Simulation summary

| Crystal | Symmetry | System | Functional | Solution energy of In [eV] | Dissolution energy of indium at saturation [eV] | ΔV per In atom [Å3] |
|---|---|---|---|---|---|---|
| FeB-type BHf | Pnma | single indium impurity atom | r²SCAN | 2.72 | 3.46 | -0.1 |
| ordered Hf1.5Zr0.5N | C2/m | single indium impurity atom | r²SCAN | 1.87 | 2.88 | 1.5 |
| N6Nb5 | P63/mcm | single indium impurity atom | r²SCAN | 1.58 | 1.58 | 3.4 |
| GeHf | Pnma | single indium impurity atom | r²SCAN | 1.21 | 1.21 | 8.1 |
| A15 Nb3Si | Pm-3n | single indium impurity atom | r²SCAN | -0.46 | -0.12 | 9.0 |
| Zr4CN3 | R-3m | dilute In solute | r²SCAN | 2.69 | 2.69 | 1.6 |